Simulation summary

compound  case  theory  remark  charge state with the lowest formation energy at every Fermi level in the Si0.75Ge0.25 gap [e]
B on Si's site with added H near the interface of pseudomorphic Si0.75Ge0.25 on Si(001)  located in Si0.75Ge0.25, interface 1 at a distance of 3.4 Å  HISS  one site in one model; shallow levels aren't counted  0.00
Si dangling bond (backed by three O) with Al in place of the Si near the interface of SiO2 on Si0.75Ge0.25(001) strained to Si  3.6 Å into the a-SiO2 from interface 2  HSE  one site in one model; shallow levels aren't counted  0.00